Simulation summary

According to harmonic transition-state theory on rev-vdW-DF2, the reaction Al(Me-amd)(CH3)* → Al(CH3)* + Me-amd* on Cu(111) (Me-amd: N,N'-dimethylacetamidinate) (remark: this method missed its lab check on barriers) has a log10(k<sub>f</sub>/s⁻¹) at 200 °C of 0.4, a log10(k<sub>f</sub>/s⁻¹) at 300 °C of 2.3, a log10(k<sub>f</sub>/s⁻¹) at 400 °C of 3.7 and a log10(k<sub>rev</sub>/s⁻¹) at 300 °C, per site at unit coverages of 10.5.

According to harmonic transition-state theory on RPBE//rev-vdW-DF2, the reaction MoCp(NO)* → Mo(NO)* + (Cp)* on Mo(110) (remark: the path may rise further; only an estimate, as no saddle converged) has a log10(k<sub>f</sub>/s⁻¹) at 200 °C of 0.8, a log10(k<sub>f</sub>/s⁻¹) at 300 °C of 3.0 and a log10(k<sub>f</sub>/s⁻¹) at 400 °C of 4.5.

According to harmonic transition-state theory on r²SCAN+rVV10//rev-vdW-DF2, the reaction ZrBr3* → ZrBr2* + Br* on Si-terminated ZrSi2(021) (axes c < a < b) (remark: the same calculation in rev-vdW-DF2 missed its lab check on barriers) has a log10(k<sub>f</sub>/s⁻¹) at 200 °C of 4.6, a log10(k<sub>f</sub>/s⁻¹) at 300 °C of 6.0, a log10(k<sub>f</sub>/s⁻¹) at 400 °C of 7.0 and a log10(k<sub>rev</sub>/s⁻¹) at 300 °C, per site at unit coverages of 4.7.

According to harmonic transition-state theory on RPBE//rev-vdW-DF2, the reaction Ni(tmeda)Cl2* → Ni(CH3N(CH2)CH2CH2N(CH3)CH3)Cl2* + H* on Al/Ni-terminated NiAl(110) (tmeda: tetramethylethylenediamine) (remark: may be bound too weakly, as this method favours another spin; the barrier may be too low, as DFT didn't follow the whole path) has a log10(k<sub>f</sub>/s⁻¹) at 200 °C of -3.7, a log10(k<sub>f</sub>/s⁻¹) at 300 °C of -0.9, a log10(k<sub>f</sub>/s⁻¹) at 400 °C of 1.1, a log10(k<sub>rev</sub>/s⁻¹) at 300 °C, per site at unit coverages of 2.6 and a log10 of the reactive sticking probability at 300 °C of -17.3.